{"compound": "Li8O2BrCl3", "space_group": "No. 38", "method": "RPA@r²SCAN", "mixing enthalpy with respect to I4/mmm Li4OBr2 and I4/mmm Li4OCl2 [meV atom⁻¹]": 5.409}